DFT results

HSE06@PBE run on NaAgPdH4 in I-4m2, #119 finished: calculated electronic band gap = 0.97 eV
HSEsol run on 1T-Sc2CCl2 finished: calculated direct band gap = 1.974 eV
HSE06 run on ordered Sn0.5Ge0.5Te in R-3m, #166 finished: calculated electronic band gap = 0.33 eV
r2SCAN run on ordered In0.4Ga0.2Al0.4P in R3m, #160, +3.6% axial strain along [1-100] at fixed cross-section finished: nearest-neighbor distance averaged over all atoms = 2.415 angstrom, d_min(Al–first shell) = 2.370 angstrom, longest Al bond length in the first coordination shell = 2.477 angstrom
PBE run on moissanite-6H (silicon carbide) finished: electron band mass = 0.50 m₀ [observed: electron mass = 0.69 m_e (6H)]
optB88-vdW run on 1T-tin diselenide in P-3m1, #164 finished: shear modulus (VRH average) = 18.17 GPa, isotropic Young's modulus in the Voigt–Reuss–Hill (VRH) scheme = 46.37 GPa, elastic stiffness c11 = 94.08 GPa, elastic stiffness c12 = 24.90 GPa, elastic stiffness c13 = 19.78 GPa
PBE run on Ti6AlSiC4 in P-6m2, #187 finished: heat of formation = -0.85 eV atom⁻¹
HSEsol run on Tl2LiFeF6 in P-3m1, #164 finished: calculated electronic band gap = 4.31 eV
LDA run on ordered InSe0.75S0.25 in P3m1, #156 (remark: doubtful: the gap is so narrow that the bands may be inverted) finished: electron band mass = 0.06 m₀
PBEsol run on HfW2MoN4 in P-3m1, #164, +2.4% (11-20) biaxial strain, out-of-plane dimension fixed finished: average DOS within approximately ±0.2 eV of the Fermi level = 0.375 states/eV per atom, E_strain = 31.03 meV atom⁻¹, mean in-plane stress (negative in compression) = 19.31 GPa
HSE06 run on ordered CdS0.5Se0.5 in P3m1, #156, P3m1 atomic arrangement with 50% mixed pairs (remark: doubtful: it includes the strain energy of another functional's geometry) finished: ΔE relative to the P3m1 ordered structure (33% unlike pairs) = 0.296 meV atom⁻¹
r2SCAN run on ordered In0.6Al0.4As in R3m, #160 finished: V/N = 26.2 Å^3/atom
WC run on KNaSbNbO6 in F-43m, #216, +3% (110) biaxial strain finished: calculated direct band gap = 1.770 eV
PBEsol run on ordered Mg0.5Cd0.5Se0.25Te0.75 in Fmm2, #42, +0.8% (001) biaxial strain finished: total (electronic + ionic) dielectric constant = 9.5
PW91 run on FeZn13 in C2/m, +3% shear strain between [100] and [010] finished: average DOS within approximately ±0.4 eV of the Fermi level = 0.292 states/eV per atom, E_strain = 2.937 meV atom⁻¹, shear stress = 2.233 GPa
r2SCAN run on Sr3Fe2WO9 in P63/mmc, #194 finished: magnetic moment = 0.00 μ_B/atom
r2SCAN run on zirconium triselenide, isolated sheet, biaxial in-plane strain ε = +0.8% finished: ionization potential (IP) = 5.59 eV
revPBE run on thallium lead iodide in Pm-3m, #221, with the lattice vectors of CsPbI3 finished: Voigt-Reuss-Hill Poisson ratio ν_VRH = 0.317, polycrystalline longitudinal elastic wave velocity v_l = 1.917 km/s, transverse acoustic velocity v_T in polycrystalline form = 0.992 km/s, Debye temperature from elastic wave velocities = 86.73 K
AM05 run on VSnS2Se2, isolated sheet, uniaxial strain ε_yy = +0.75%, y in-plane and ⊥ shortest lattice vector finished: WF = 5.53 eV
LDA run on ordered GeS0.5Se0.25Te0.25 in Pm, #6 finished: electron band mass = 0.20 m₀
PET-OMat-S (machine-learned potential) run on Fe6CoPt in P4/mmm finished: elastic stiffness c44 = 108.6 GPa, Voigt-Reuss-Hill Poisson ratio ν_VRH = 0.310, polycrystalline longitudinal elastic wave velocity v_l = 5.133 km/s, transverse acoustic velocity v_T in polycrystalline form = 2.691 km/s, Debye temperature from elastic wave velocities = 387.8 K
MACE-MPA-0 (machine-learned potential) run on ordered Sn0.5Ge0.5O2 in Cmmm, #65, +1.5% (001) biaxial strain finished: E_strain = 4.475 meV atom⁻¹, mean in-plane stress (negative in compression) = 4.168 GPa
MACE-MPA-0 (machine-learned potential) run on HfTaTiO6 in Imm2, #44 finished: lowest Γ-point phonon frequency excluding acoustic modes (imaginary reported as negative) = -127.8 cm-1
r2SCAN run on AgAl3 in P4/mmm, #123 finished: lowest Γ-point phonon frequency excluding acoustic modes (imaginary reported as negative) = 76.64 cm-1
r2SCAN run on ordered NiP0.5As0.5 in Amm2, #38, Amm2 atomic arrangement with 50% mixed pairs (remark: doubtful: it includes the strain energy of another functional's geometry) finished: ΔE relative to the Amm2 ordered structure (39% unlike pairs) = -2.340 meV atom⁻¹
PBE run on WCo2Al in Fm-3m, #225, spin-unpolarized (remark: doubtful) finished: average DOS within approximately ±0.4 eV of the Fermi level = 1.321 states/eV per atom
non-SCC DFTB (tight binding) run on wurtzite boron nitride, +1.5% (0001) biaxial strain finished: calculated electronic band gap = 8.40 eV [observed: unstrained BN (phase not stated): band gap = 5.9 eV (298 K)]
PET-OMAD-S (machine-learned potential) run on Ta6AlSb in Pm-3, #200 finished: lowest Γ-point phonon frequency excluding acoustic modes (imaginary reported as negative) = 93.39 cm-1
PBEsol run on ordered In1.5Ga1.5N2As in P3m1, #156, +2.25% axial strain along [0001] at fixed cross-section finished: average DOS within approximately ±0.4 eV of the Fermi level = 0.188 states/eV per atom, E_strain = 4.958 meV atom⁻¹, σ (uniaxial, tension positive) = 4.247 GPa
PET-OMat-S (machine-learned potential) run on La2YTi3O9 in P-3m1, at 6 GPa finished: V/N = 11.8 Å^3/atom
MACE-MPA-0 (machine-learned potential) run on HfVN2 in P4/mmm, #123 finished: heat of formation = -1.40 eV atom⁻¹
GFN1-xTB (tight binding) run on SnSi5C6 in P3m1, #156 finished: elastic stiffness c13 = 82.43 GPa, elastic stiffness c33 = 425.5 GPa, elastic stiffness c44 = 96.85 GPa